First-principles data

Compound & Symmetry & System & Functional & Remark & Result \\
\hline
4H-silicon carbide & - & Si-site Ru (Ru$_\text{Si}$), 4H polytype, charge -1, spin 1/2, on the hexagonal site of Si, about Cs symmetry, nucleus: Si with 4 C at 1.85 to 1.90 Å, 3.09 Å from the atom with the most spin, mean of 2 alike & HSE & - & net spin on the atom (in its Voronoi cell) 0.037 electrons; net s spin on the atom (in its PAW sphere) 0.002 electrons; net p spin on the atom (in its PAW sphere) 0.002 electrons; net d spin on the atom (in its PAW sphere) 0.009 electrons \\
ordered Hf$_{0.5}$Zr$_{0.5}$O$_{2}$ & Pc & defect pair of O-site N and Hf-site Ti (N$_\text{O}$–Ti$_\text{Hf}$), polar orthorhombic phase, Hf and Zr in alternate (001) planes, charge 0, spin 1/2, on the O site with 2 Hf and 1 Zr at a mean 2.11 Å, about C1 symmetry, nucleus: O with 1 Hf at 2.05 Å, 1 Ti at 2.07 Å and 1 Zr at 2.16 Å, 2.62 Å from the atom with the most spin & r²SCAN on HSE06 geometries & this charge is never the stable one & net spin on the atom (in its Voronoi cell) 0.043 electrons \\
monoclinic HfO2 & P21/c & W on Hf's site next to a vacancy of O, charge -1, spin 3/2, on the O site with 3 Hf at a mean 2.08 Å, about C1 symmetry, nucleus: Hf with 6 O at 2.04 to 2.25 Å, 2.95 Å from the atom with the most spin & r²SCAN on HSE06 geometries & - & net spin on the atom (in its Voronoi cell) 0.059 electrons \\
C & Fd-3m & Mg on C's site next to a vacancy of C, charge -3, spin 1/2, about Ci symmetry, nucleus: C with 4 C at 1.53 to 1.55 Å, 3.86 Å from the atom with the most spin, mean of 2 alike & r²SCAN on HSE06 geometries & - & net spin on the atom (in its Voronoi cell) 0.010 electrons \\
monoclinic zirconia & - & defect pair of Zr-site Si and Zr-site Si (Si$_\text{Zr}$–Si$_\text{Zr}$), charge -1, spin 1/2, about C1 symmetry, nucleus: Zr with 7 O at 2.02 to 2.29 Å, 3.26 Å from the atom with the most spin & DD-PBE0 on HSE06 geometries & this charge is never the stable one & net spin on the atom (in its Voronoi cell) 0.115 electrons \\
diamond-cubic germanium & - & Cd at a substitutional site (Cd$_\text{Ge}$), at the measured lattice, charge 0, spin 1, about C3v symmetry, nucleus: Ge with 4 Ge at 2.44 to 2.45 Å, 3.93 Å from the atom with the most spin, mean of 3 alike & PBEsol on HSE06 geometries & probably depends on the cell's size; sensitive to the k-mesh & net spin on the atom (in its Voronoi cell) 0.019 electrons \\
β-Ga2O3 & C2/m & vanadium (V, which isn't a vacancy) on Ga's site, charge +1, spin 1/2, on the Ga site with 6 O at a mean 2.00 Å, about Cs symmetry, nucleus: Ga with 4 O at 1.82 to 1.89 Å, 3.34 Å from the atom with the most spin, mean of 2 alike & HSE & - & net spin on the atom (in its Voronoi cell) 0.000 electrons \\
cubic Y2O3 & Ia-3 & Fe on Y's site, charge 0, spin 5/2, on the Y site with 6 O at a mean 2.28 Å, about S6 symmetry, nucleus: Fe with 6 O at 2.12 to 2.13 Å, part of the defect and with the most spin & DD-PBE0 on HSE06 geometries & - & net spin on the atom (in its Voronoi cell) 4.343 electrons \\
diamond cubic silicon & Fd$\bar{3}$m & defect pair of Au at a substitutional site and Se at a substitutional site (Au$_\text{Si}$–Se$_\text{Si}$), charge +1, spin 1, about C3v symmetry, nucleus: Si with 4 Si at 2.33 to 2.36 Å, 3.74 Å from the atom with the most spin, mean of 3 alike & PBEsol on HSE06 geometries & the ground state is unsure & net spin on the atom (in its Voronoi cell) 0.011 electrons \\
zinc-blende GaP & F-43m & Mg on Ga's site next to a vacancy of P, charge -3, spin 1/2, about Cs symmetry, nucleus: Ga with 4 P at 2.35 to 2.38 Å, 4.17 Å from the atom with the most spin, mean of 2 alike & HSE & - & net spin on the atom (in its Voronoi cell) 0.026 electrons; net s spin on the atom (in its PAW sphere) 0.008 electrons; net p spin on the atom (in its PAW sphere) 0.013 electrons; net d spin on the atom (in its PAW sphere) 0.004 electrons \\
zircon-type hafnium silicate & - & Hf-site Mn (Mn$_\text{Hf}$), charge -1, spin 2, about C2v symmetry, nucleus: Mn with 6 O at 1.97 to 2.22 Å, part of the defect and with the most spin & HSE & - & net spin on the atom (in its Voronoi cell) 3.831 electrons; net s spin on the atom (in its PAW sphere) 0.019 electrons; net p spin on the atom (in its PAW sphere) 0.023 electrons; net d spin on the atom (in its PAW sphere) 3.761 electrons \\
beta-silicon nitride & - & Si-site Cd (Cd$_\text{Si}$), charge -1, spin 1/2, about Cs symmetry, nucleus: Si with 4 N at 1.64 to 1.77 Å, 3.61 Å from the atom with the most spin, mean of 2 alike & r²SCAN on HSE06 geometries & - & net spin on the atom (in its Voronoi cell) 0.001 electrons \\